Calculated properties

Q: What does DFT (PBE) give for Pb2LuNbO6 (Fm-3m)?
A: The ΔE$_f$ is -2.22 eV atom⁻¹.

Q: What does PBE+D3(BJ) give for RePt$_3$S$_6$Se$_2$ (P2/m)?
A: The mass density is 8.538 g/cm^3, the average nearest-neighbor distance is 2.412 angstrom, the lattice parameter a is 4.896 angstrom, the b-axis lattice constant is 3.572 angstrom, the c-axis lattice parameter is 12.48 angstrom and the cell angle beta (conventional cell) is 90.16 degrees.